Formula & Symmetry & Case & Method & Remark & Result \\
\hline
Ti4CuAl3 & R3m & (11-20) surface, 7.1 Å film & r2SCAN & - & average DOS within approximately ±0.2 eV of the Fermi level 0.872 states/eV per atom \\
BaCaPt(100) surface & No. 129 & 11.8 Å film & optPBE-vdW & - & average DOS within approximately ±0.2 eV of the Fermi level 0.547 states/eV per atom \\
Ca$_{2}$Mg$_{2}$Cu & - & (11-20) slab, about 8 Å thick (on the ordered crystal's own axes), with Li for the outermost Ca & HSE06 & doubtful & average DOS within approximately ±0.2 eV of the Fermi level 0.393 states/eV per atom \\
Mn3Ni & P63/mmc & (0001) surface, 5.9 Å film & LDA & doubtful & average DOS within approximately ±0.2 eV of the Fermi level 1.508 states/eV per atom; electron spin polarization in an energy window around E$_{F}$ 5.79 %; highest spin magnetic moment among all atomic sites 2.290 μB \\